Within HSE06@PBE, trigonal Zn7HgS8 (P3m1) is found to have a theoretical min. direct gap of 2.627 eV.